DFT results

Q: What does LAK on r2SCAN geometries give for Zr-doped β-Ga2O3 (C2/m, 4.17% of Ga sites substituted, 1.6×10²¹ cm⁻³) (neutral dopant in a periodic supercell, site coordinated by 6 O, undoped r2SCAN lattice parameters, Cs site symmetry, without SOC) (remark: not checked against measurements)?
A: The dopant scattering potential for electrons (rms matrix element times cell volume, between states 0.67 Å⁻¹ apart and 1.21 eV from the band edge) is 4 eV Å³.

Task: estimate the TASK on r2SCAN geometries result for Fd-3m Si with [As_Si] = 1.5×10²¹ cm⁻³ (3.12% of lattice sites) (periodically repeated neutral dopants, lattice constants fixed at the undoped r2SCAN values, no SOC) (remark: not checked against measurements).
Answer: dopant scattering potential for electrons (rms matrix element times cell volume, between states 1.15 Å⁻¹ apart and 0.13 eV from the band edge) 44 eV Å³